Calculated properties

vdW-DF2 gives cubic SrF2 (Fm-3m, No. 225) a cell length a of 5.911 angstrom. As measured, it has a = 5.8 Å (300 K).